DFT results

1. wurtzite ZnO (P63mc), Ir on Zn's site, charge 0, spin 3/2, about C3v symmetry: r2SCAN on HSE06 geometries net spin on all the Ir atoms 2.21 electrons, net spin on all the O atoms 0.69 electrons, net spin on all the Zn atoms 0.10 electrons
2. rutile TiO2 (P42/mnm), Ir on Ti's site, charge +2, spin 3/2, about D2h symmetry: PBEsol on HSE06 geometries net spin on all the Ir atoms 1.35 electrons, net spin on all the O atoms 1.55 electrons, net spin on all the Ti atoms 0.10 electrons